Computed values

| Crystal | Symmetry | Theory | Remark | Formation energy [eV/atom] | lab value |
|---|---|---|---|---|---|
| Zr2SrBaO6 | #25 | optB88-vdW | doubtful: it includes the strain energy of another functional's geometry | -3.6 | - |
| VPbO2Se | #123 | DFT (LDA) | - | -1.4 | - |
| Sn2CO | R-3m | DFT-PBEsol | - | 0.2 | - |
| Sn3ZnO4 | #25 | PBE+D3(BJ) | - | -1.2 | - |
| Sr2RuSnO6 | Fm-3m | RPBE | doubtful: it includes the strain energy of another functional's geometry | -1.7 | - |
| GeSi4 | Cm | DFT-PBE | - | 0.0 | - |
| NiSi | #225 | DFT (r2SCAN) | - | 0.1 | NiSi (Pnma): formation enthalpy = -85.9 kJ/mol |
| VGe3 | #223 | SevenNet-l3i5 (machine-learned potential) | - | 0.2 | - |
| willemite-II Si3N4 | #220 | DFT-PBEsol | - | -1.2 | Si3N4 (β, P63): formation enthalpy = -1.226 eV/atom |
| TaScBa2O6 | #123 | DFT (LDA) | - | -3.7 | - |
| CdBa2Ca2Pd3O8 | P4/mmm | DFT-PBEsol | - | -1.7 | - |
| alpha-MgH2 | P42/mnm | DFT-PBEsol | - | -0.2 | formation enthalpy = -74.5 kJ/mol (rutile type, 298 K) |
| BiSnBaNaO6 | #216 | MACE-MPA-0 (machine-learned potential) | - | -1.7 | - |
| MoWSeTe3 | #6 | RPBE | doubtful: it includes the strain energy of another functional's geometry | -0.2 | - |
| Zr3HfS8 | #25 | DFT-PBEsol | - | -1.4 | - |
| PtRu2Ir3Si3 | #38 | PET-OMat-S (machine-learned potential) | - | -0.4 | - |
| Zn3CdS2Se2 | #160 | MACE-MPA-0 (machine-learned potential) | - | -0.7 | - |
| Ga4SeS3 | P3m1 | PET-OMat-S+D3(BJ) (machine-learned potential) | - | -0.7 | - |
| NbTaP2 | #8 | DFT (r2SCAN) | - | -1.1 | - |
| SnGa2V5 | #69 | DFT-PBE | - | -0.1 | - |
| AgNaGeS3 | #4 | DFT (r2SCAN) | - | -0.6 | - |
| In2Ca | #194 | DFT-PBEsol | - | -0.5 | - |
| In4AlP5 | R3m | r2SCAN+D3(BJ) | doubtful: it includes the strain energy of another functional's geometry | -0.4 | - |
| Ir12Mn16Dy | #160 | DFT-PBE | - | 0.0 | - |
| WHf | #123 | MACE-MPA-0 (machine-learned potential) | - | 0.4 | - |
| NbTa2C3 | #164 | DFT-PBE | - | -0.6 | - |
| Mo2S3Te | P3m1 | PBE+D3(BJ) | - | -0.8 | - |
| SnCuAg2 | #6 | MACE-MPA-0 (machine-learned potential) | - | 0.0 | - |
| CdCoFeCr | #216 | PET-OMat-S (machine-learned potential) | - | 0.5 | - |
| CuInRbKCl6 | #216 | DFT-PBEsol | - | -1.4 | - |
| SnGeN2 | #122 | DFT (LDA) | doubtful: it includes the strain energy of another functional's geometry | 0.1 | - |
| MoW2NbSi8 | #65 | PET-OMat-S (machine-learned potential) | - | -0.4 | - |